At the DFT-r2SCAN level, a Hf dopant on a Si site paired with a P dopant on a Si site (Hf(Si)–P(Si)) in β-N4Si3 (P6_3/m) (lowest-energy configuration for each charge state) (remark: not checked against measurements) shows a lowest principal value of the defect elastic dipole, q = -1, Fermi energy at the valence-band maximum (expansion positive) of 3.8 eV, a P2 (principal elastic dipole components ordered P1 ≤ P2 ≤ P3, positive = expansive), q = -1, EF = E_VBM of 17.5 eV and a largest principal value of the elastic dipole tensor in charge state -1 with the Fermi level at the VBM (positive for lattice expansion) of 39.5 eV.
According to DFT-HSE06, an Al dopant on a Sc site paired with a Zr dopant on a Sc site (Al(Sc)–Zr(Sc)) in bixbyite O3Sc2 (lowest-energy configuration for each charge state) (remark: not checked against measurements) has a lowest principal value of the defect elastic dipole, q = -1, Fermi energy at the valence-band maximum (expansion positive) of -5.1 eV, a P2 (principal elastic dipole components ordered P1 ≤ P2 ≤ P3, positive = expansive), q = -1, EF = E_VBM of -2.5 eV and a largest principal value of the elastic dipole tensor in charge state -1 with the Fermi level at the VBM (positive for lattice expansion) of -0.5 eV.
According to DD-r2SCAN, a S dopant on an O site paired with a Zr dopant on a Hf site (S(O)–Zr(Hf)) in monoclinic HfO2 (lowest-energy configuration for each charge state) (remark: not checked against measurements) has a lowest principal value of the defect elastic dipole, q = +2, Fermi energy at the valence-band maximum (expansion positive) of 4.5 eV, a P2 (principal elastic dipole components ordered P1 ≤ P2 ≤ P3, positive = expansive), q = +2, EF = E_VBM of 11.9 eV and a largest principal value of the elastic dipole tensor in charge state +2 with the Fermi level at the VBM (positive for lattice expansion) of 20.1 eV.
At the DFT-PBEsol level, an interstitial Ti atom (Ti(i)) in HfO4Si (I4_1/amd) (most stable configuration on the diffusion path) (remark: depends on the cell's size; a rival form or path lies close; not checked against measurements) shows a lowest principal value of the defect elastic dipole, q = +4, Fermi energy at the valence-band maximum (expansion positive) of 14.4 eV, a P2 (principal elastic dipole components ordered P1 ≤ P2 ≤ P3, positive = expansive), q = +4, EF = E_VBM of 22.0 eV and a largest principal value of the elastic dipole tensor in charge state +4 with the Fermi level at the VBM (positive for lattice expansion) of 26.0 eV.
According to DFT-HSE06, a Ga dopant on a Si site paired with an interstitial F atom (Ga(Si)–F(i)) in 4H-CSi (P6_3mc) (lowest-energy configuration for each charge state) (remark: the pair may not be bound; not checked against measurements) has a lowest principal value of the defect elastic dipole, q = -2, Fermi energy at the valence-band maximum (expansion positive) of 16.0 eV, a P2 (principal elastic dipole components ordered P1 ≤ P2 ≤ P3, positive = expansive), q = -2, EF = E_VBM of 17.6 eV and a largest principal value of the elastic dipole tensor in charge state -2 with the Fermi level at the VBM (positive for lattice expansion) of 25.1 eV.
At the DD-r2SCAN level, a Sn dopant on a Si site paired with an interstitial Li atom (Sn(Si)–Li(i)) in alpha-quartz O2Si (lowest-energy configuration for each charge state) (remark: the supercell may bias an open shell's anisotropy; not checked against measurements) shows an algebraically smallest eigenvalue of Pij, the elastic dipole tensor, in the 0 charge state (positive if the crystal expands) of 3.5 eV, an intermediate eigenvalue of the elastic dipole tensor in charge state 0 (positive for lattice expansion) of 7.7 eV and a largest principal value of the elastic dipole tensor in charge state 0 (positive for lattice expansion) of 12.4 eV.
According to DFT-r2SCAN, a Hf dopant on an Al site paired with a Mg dopant on an Al site (Hf(Al)–Mg(Al)) in 2H-AlN (lowest-energy configuration for each charge state) (remark: not checked against measurements) has a lowest principal value of the defect elastic dipole, q = -1, Fermi energy at the valence-band maximum (expansion positive) of 9.3 eV, a P2 (principal elastic dipole components ordered P1 ≤ P2 ≤ P3, positive = expansive), q = -1, EF = E_VBM of 23.5 eV and a largest principal value of the elastic dipole tensor in charge state -1 with the Fermi level at the VBM (positive for lattice expansion) of 24.2 eV.
According to DFT-HSE06, a Be dopant on a Ga site paired with a F dopant on a N site (Be(Ga)–F(N)) in wurtzite GaN (lowest-energy configuration for each charge state) (remark: not checked against measurements) has a lowest principal value of the defect elastic dipole, q = +1, Fermi energy at the valence-band maximum (expansion positive) of -5.8 eV, a P2 (principal elastic dipole components ordered P1 ≤ P2 ≤ P3, positive = expansive), q = +1, EF = E_VBM of -2.5 eV and a largest principal value of the elastic dipole tensor in charge state +1 with the Fermi level at the VBM (positive for lattice expansion) of 3.7 eV.
According to DD-r2SCAN, a Fe dopant on a Ga site paired with a vacant Ga site (Fe(Ga)–Va(Ga)) in zinc-blende AsGa (F-43m) (most stable configuration on the diffusion path) (remark: the same calculation in r2SCAN missed its lab check) has a lowest principal value of the defect elastic dipole, q = -3, Fermi energy at the valence-band maximum (expansion positive) of -7.1 eV, a P2 (principal elastic dipole components ordered P1 ≤ P2 ≤ P3, positive = expansive), q = -3, EF = E_VBM of -5.5 eV and a largest principal value of the elastic dipole tensor in charge state -3 with the Fermi level at the VBM (positive for lattice expansion) of -4.7 eV.
According to DD-r2SCAN, a Zn substitutional paired with a Zn substitutional (Zn(Si)–Zn(Si)) in Si-I (lowest-energy configuration for each charge state) has a lowest principal value of the defect elastic dipole, q = -2, Fermi energy at the valence-band maximum (expansion positive) of -5.4 eV, a P2 (principal elastic dipole components ordered P1 ≤ P2 ≤ P3, positive = expansive), q = -2, EF = E_VBM of 8.1 eV and a largest principal value of the elastic dipole tensor in charge state -2 with the Fermi level at the VBM (positive for lattice expansion) of 8.1 eV.
At the DFT-PBEsol level, a Cu dopant on a Zr site paired with a vacant Zr site (Cu(Zr)–Va(Zr)) in rock-salt NZr (most stable configuration on the diffusion path) (remark: not checked against measurements) shows a lowest principal elastic dipole moment (positive sign: defect expands the lattice) of -2.4 eV, a second-largest principal component of the elastic dipole tensor (positive if the defect expands the lattice) of -1.8 eV and a largest principal value of the elastic dipole tensor (positive for lattice expansion) of -0.6 eV.
At the DFT-HSE06 level, an interstitial Be atom (Be(i)) in zinc-blende InP (F-43m) (most stable configuration on the diffusion path) (remark: a rival form or path lies close; the same calculation in r2SCAN missed its lab check) shows a lowest principal value of the defect elastic dipole, q = +2, Fermi energy at the valence-band maximum (expansion positive) of 3.3 eV, a P2 (principal elastic dipole components ordered P1 ≤ P2 ≤ P3, positive = expansive), q = +2, EF = E_VBM of 3.3 eV and a largest principal value of the elastic dipole tensor in charge state +2 with the Fermi level at the VBM (positive for lattice expansion) of 8.1 eV.
At the HSEsol level, a Ca dopant on a Ga site paired with a F dopant on an O site (Ca(Ga)–F(O)) in β-Ga2O3 (C2/m) (lowest-energy configuration for each charge state) (remark: not checked against measurements) shows an algebraically smallest eigenvalue of Pij, the elastic dipole tensor, in the 0 charge state (positive if the crystal expands) of 12.5 eV, an intermediate eigenvalue of the elastic dipole tensor in charge state 0 (positive for lattice expansion) of 14.0 eV and a largest principal value of the elastic dipole tensor in charge state 0 (positive for lattice expansion) of 17.4 eV.
At the DFT-r2SCAN level, a La dopant on a Zr site paired with an interstitial H atom (La(Zr)–H(i)) in O4SiZr (I4_1/amd) (lowest-energy configuration for each charge state) (remark: not checked against measurements) shows an algebraically smallest eigenvalue of Pij, the elastic dipole tensor, in the 0 charge state (positive if the crystal expands) of 22.8 eV, an intermediate eigenvalue of the elastic dipole tensor in charge state 0 (positive for lattice expansion) of 25.8 eV and a largest principal value of the elastic dipole tensor in charge state 0 (positive for lattice expansion) of 30.2 eV.
According to DD-r2SCAN, an Al substitutional paired with an interstitial F atom (Al(Ge)–F(i)) in diamond-cubic Ge (Fd-3m) (lowest-energy configuration for each charge state) has an algebraically smallest eigenvalue of Pij, the elastic dipole tensor, in the 0 charge state (positive if the crystal expands) of 5.4 eV, an intermediate eigenvalue of the elastic dipole tensor in charge state 0 (positive for lattice expansion) of 5.5 eV and a largest principal value of the elastic dipole tensor in charge state 0 (positive for lattice expansion) of 13.9 eV.
At the DD-r2SCAN level, a W dopant on a Hf site paired with an Y dopant on a Hf site (W(Hf)–Y(Hf)) in HfO4Zr (Pc) (ordered phase of the alloy, minimum-energy defect configuration at each q) (remark: the supercell may bias an open shell's anisotropy; not checked against measurements) shows a lowest principal value of the defect elastic dipole, q = -1, Fermi energy at the valence-band maximum (expansion positive) of 3.9 eV, a P2 (principal elastic dipole components ordered P1 ≤ P2 ≤ P3, positive = expansive), q = -1, EF = E_VBM of 7.3 eV and a largest principal value of the elastic dipole tensor in charge state -1 with the Fermi level at the VBM (positive for lattice expansion) of 10.9 eV.
According to DD-r2SCAN, Pd on C's site in C (Fd-3m) (in its lowest form at each charge) (remark: the spin is unsure) has an algebraically smallest eigenvalue of Pij, the elastic dipole tensor, in the 0 charge state (positive if the crystal expands) of 27.3 eV, an intermediate eigenvalue of the elastic dipole tensor in charge state 0 (positive for lattice expansion) of 42.6 eV and a largest principal value of the elastic dipole tensor in charge state 0 (positive for lattice expansion) of 42.6 eV.
According to DFT-r2SCAN, a vanadium dopant on a Mg site in rock-salt MgO (lowest-energy configuration for each charge state) (remark: the supercell may bias an open shell's anisotropy; not checked against measurements) has a lowest principal value of the defect elastic dipole, q = +2, Fermi energy at the valence-band maximum (expansion positive) of 1.5 eV, a P2 (principal elastic dipole components ordered P1 ≤ P2 ≤ P3, positive = expansive), q = +2, EF = E_VBM of 2.5 eV and a largest principal value of the elastic dipole tensor in charge state +2 with the Fermi level at the VBM (positive for lattice expansion) of 2.5 eV.
According to DFT-PBEsol, an interstitial Cl atom (Cl(i)) in θ-Al2O3 (most stable configuration on the diffusion path) (remark: a rival form or path lies close; not checked against measurements) has a lowest principal value of the defect elastic dipole, q = +1, Fermi energy at the valence-band maximum (expansion positive) of 10.6 eV, a P2 (principal elastic dipole components ordered P1 ≤ P2 ≤ P3, positive = expansive), q = +1, EF = E_VBM of 16.8 eV and a largest principal value of the elastic dipole tensor in charge state +1 with the Fermi level at the VBM (positive for lattice expansion) of 36.4 eV.
At the HSEsol level, Ca on Y's site next to Hf on Y's site in cubic Y2O3 (Ia-3) (in its lowest form at each charge) (remark: the supercell may bias an open shell's anisotropy; unreliable, as a carrier is only weakly bound; not checked against measurements) shows a lowest principal value of the defect elastic dipole, q = -1, Fermi energy at the valence-band maximum (expansion positive) of -4.1 eV, a P2 (principal elastic dipole components ordered P1 ≤ P2 ≤ P3, positive = expansive), q = -1, EF = E_VBM of -3.4 eV and a largest principal value of the elastic dipole tensor in charge state -1 with the Fermi level at the VBM (positive for lattice expansion) of -0.6 eV.
According to DFT-HSE06, a Si dopant on a Zr site paired with a Ti dopant on a Zr site (Si(Zr)–Ti(Zr)) in baddeleyite (O2Zr) (lowest-energy configuration for each charge state) (remark: not checked against measurements) has an algebraically smallest eigenvalue of Pij, the elastic dipole tensor, in the 0 charge state (positive if the crystal expands) of -13.2 eV, an intermediate eigenvalue of the elastic dipole tensor in charge state 0 (positive for lattice expansion) of -6.3 eV and a largest principal value of the elastic dipole tensor in charge state 0 (positive for lattice expansion) of 3.1 eV.
At the DFT-HSE06 level, a Mg dopant on an Al site paired with a Sr dopant on a La site (Mg(Al)–Sr(La)) in rhombohedral perovskite AlLaO3 (lowest-energy configuration for each charge state) (remark: rough, as the host's stress is far from linear; the pair may not be bound; not checked against measurements) shows a lowest principal value of the defect elastic dipole, q = -2, Fermi energy at the valence-band maximum (expansion positive) of 9.0 eV, a P2 (principal elastic dipole components ordered P1 ≤ P2 ≤ P3, positive = expansive), q = -2, EF = E_VBM of 10.8 eV and a largest principal value of the elastic dipole tensor in charge state -2 with the Fermi level at the VBM (positive for lattice expansion) of 11.5 eV.
At the DD-r2SCAN level, an Al dopant on a Ge site paired with a N dopant on an O site (Al(Ge)–N(O)) in alpha-quartz GeO2 (P3_121) (lowest-energy configuration for each charge state) (remark: the pair may not be bound; the supercell may bias an open shell's anisotropy; not checked against measurements) shows a lowest principal value of the defect elastic dipole, q = -1, Fermi energy at the valence-band maximum (expansion positive) of 0.0 eV, a P2 (principal elastic dipole components ordered P1 ≤ P2 ≤ P3, positive = expansive), q = -1, EF = E_VBM of 0.2 eV and a largest principal value of the elastic dipole tensor in charge state -1 with the Fermi level at the VBM (positive for lattice expansion) of 2.9 eV.
According to DD-r2SCAN, vanadium (V, which isn't a vacancy) on Sn's site in rutile SnO2 (P42/mnm) (in its lowest form at each charge) (remark: not checked against measurements) has a lowest principal value of the defect elastic dipole, q = +1, Fermi energy at the valence-band maximum (expansion positive) of -15.2 eV, a P2 (principal elastic dipole components ordered P1 ≤ P2 ≤ P3, positive = expansive), q = +1, EF = E_VBM of -14.2 eV and a largest principal value of the elastic dipole tensor in charge state +1 with the Fermi level at the VBM (positive for lattice expansion) of -7.0 eV.